DFT results

[r2SCAN-D4/SMD//B3LYP-D4] the aqueous cleavage of the Si-Si bond of SiH2(OH)-Si(OH)3 (a cluster model of silicon) by water, 3 further explicit waters, in pure water, associative path (remark: this method missed its lab check): free energy of the product complex with respect to the isolated reactants at 25 °C = -114.2 kJ/mol
[PBE0-D3(BJ)/SMD//B3LYP-D4] cleavage of the Si–Si bond in the Si cluster model SiH2(OH)-SiH2OH by HF in water, 1 M etchant, 3 more waters treated explicitly, associative channel (remark: this method missed its lab check): free energy of the product complex with respect to the isolated reactants at 25 °C = -99.6 kJ/mol